Simulation summary

Crystal  Symmetry  Theory  Remark  top zone-centre optical mode [1/cm]
PtNi3Al4  Cmmm  PBEsol  without LO-TO splitting  393